Au5Ti (space group P-62m, #189), on the lattice of ScAu5 by DFT-r2SCAN -> nearest-neighbor distance averaged over all atoms 2.855 Å, average distance from the Ti site to its 12 nearest neighbors 2.919 Å